DFT results

Formula; System; Functional; Remark; Result
O vacancy in low-density a-InGaZnO4 (density 5.53 g/cm³); site-averaged value; DD-PBE0; "a learned potential made the glass; not checked against measurements; in r2SCAN it would probably ionise first at most sites; a larger cell would probably lower r2SCAN's barrier at most sites"; lowest single-hop barrier (charge 0, the vacancy moves) 1.94 eV
beta-silicon carbide; Zr_C center, zero net charge, vacancy-interstitial-type complex with zirconium off-center, concentration 1x10^20 cm^-3; HSE06 (partly with r2SCAN force constants) + T-matrix and Boltzmann transport; "the same calculation in r2SCAN missed its lab check; may not be converged in the phonon mesh; from a small supercell, whose images affect the defect strongly"; "reduction of the lattice thermal conductivity at 300 K 72 %; added thermal resistivity at 300 K 4.7 m K/kW"
bare Ru(0001); ordered monolayer of the carboxylic acid C3H6O2 (R-COOH → RCOO* + ½ H2, R = ethyl), 3.97 molecules per nm², 1 per cell; rev-vdW-DF2; not checked against measurements; "reaction energy per molecule (from the uncoated surface and the gas, negative if favourable) -1.44 eV; reaction energy per area (from the uncoated surface and the gas, negative if favourable) -5.7 eV/nm²; work function of the uncoated surface 5.36 eV"
elementary step CH3C(C)CH3* + * → CH3C(C)CH2* + H* on W(110); -; harmonic transition-state theory on rev-vdW-DF2; this method missed its lab check on barriers; "log10 of the forward rate constant in s⁻¹ (200 °C) 8.7; log10 of the forward rate constant in s⁻¹ (300 °C) 9.3; log10 of the forward rate constant in s⁻¹ (400 °C) 9.8; log10 of the backward rate constant in s⁻¹ (300 °C, per site at unit coverages) 3.0"
gas-phase reaction Al(N(CH3)2)Cl2 → AlHCl2 + CH3NCH2; -; r2SCAN-D4//PBE0-D3(BJ); not checked against measurements; reaction enthalpy at 298 K 189.3 kJ/mol
gaseous InF3(OMe2)⁻; doublet, in loosely held pieces, anion of: (dimethyl ether)trifluoroindium; ωB97X-D3(BJ); -; zero-point energy 2.331 eV
S + V system (two neutral atoms in free space); lowest potential curve found, separated-atom asymptote set to zero; scalar-relativistic CCSD(T); not checked against measurements; "interaction energy (0.5 Å apart) 793.3 eV; interaction energy (0.6 Å apart) 472.1 eV; interaction energy (0.7 Å apart) 296.0 eV; interaction energy (0.8 Å apart) 180.3 eV; interaction energy (0.9 Å apart) 108.0 eV; interaction energy (1 Å apart) 66.24 eV"
fcc copper(110) / fcc rhodium(110); layers listed bottom to top, 9:8 commensurate supercell, up to 0.1% strain, close-packed directions misaligned by 19° between successive crystals; r2SCAN; "this method missed its lab check; an idealized interface; it has moments that may be an artifact"; work of adhesion (between the lower Cu and the upper Rh) 3.18 J/m²